DFT results

Formula, System, Theory, Remark, Mean ICOHP of the intact back bonds to O before the modification (lifted surface Si bonded to 1 F of the added atoms) [eV], Mean ICOHP of the intact back bonds to O after the modification (lifted surface Si bonded to 1 F of the added atoms) [eV]
restructured a-SiO2 with F after adsorption of 4.1 HF molecules per nm², surface area of 1.45 nm² per cell, r2SCAN+rVV10, "a rebuilt layer, which a real surface needn't reach; from a provisional projection; one patch of a glass that a learned potential made", -9.15, -9.06